## Ba₂BiCoO₅ (space group Pma2)
r²SCAN+U results
site magnetic moment (max.): 2.96 Bohr magnetons
magnetic polarization J: 0.00 T
E(lowest non-FM order) − E(FM): -6 meV per magnetic atom

## YMnTe₃ (space group Cmcm)
HSE06+D3 results
remark: the magnetic order is undecided
site magnetic moment (max.): 4.25 Bohr magnetons
magnetic polarization J: 0.36 T
E(lowest non-FM order) − E(FM): 50 meV per magnetic atom